trifluoroacetylacetone (enol) adsorbed on amorphous SiO2 with 4.1 OH per nm², coverage 0.69 per nm², intact by r²SCAN+rVV10 (remark: this method missed its lab check; one small patch, and a learned potential made the glass; the surface is metastable, as it has a lower form) => E_ads (negative for stable adsorption) -1.05 eV
TaCl5(ads) on surface-fluorinated monoclinic-phase HfO2(-111) with 18.3 F per 100 Å², non-dissociative adsorption, θ = 0.76 nm⁻² by ωB97M-V//r²SCAN+rVV10 (remark: not checked against measurements; partly dissociated, with a bond stretched by over 18%; the surface is metastable, as it has a lower form; a bond of the surface opens) => E_ads (negative for stable adsorption) -1.36 eV
ZrF4 adsorbed on hydroxylated α-Al2O3(0001), with 15.3 bridging OH per nm², coverage 0.73 per nm², intact by rev-vdW-DF2//r²SCAN+rVV10 (remark: not checked against measurements) => E_ads (negative for stable adsorption) -2.02 eV
Si(100)-(2×1) with one H on each dimer atom and adsorbed SiH3, non-dissociative adsorption, θ = 0.85 nm⁻² by rev-vdW-DF2//r²SCAN+rVV10 (remark: not checked against measurements; a bond of the surface opens) => E_ads (negative for stable adsorption) -0.76 eV
EtCOOH adsorbed on amorphous Si3N4 with 4.3 NH2 and 4.3 NH per nm², non-dissociative adsorption, θ = 0.86 nm⁻² by RPBE-D3//r²SCAN+rVV10 (remark: not checked against measurements; one small patch, and a learned potential made the glass; the surface is metastable, as it has a lower form) => E_ads (negative for stable adsorption) -0.99 eV
SiH4 on O-precovered Mo(110) (10.7 O/nm²), surface cell area 1.12 nm² by RPBE//rev-vdW-DF2 (remark: the same calculation in rev-vdW-DF2 missed its lab check on clean surfaces; an adsorbed state may be short-lived; it may split as it lands; the layer has a lower arrangement that the search missed) => adsorption energy (negative values indicate binding) -0.10 eV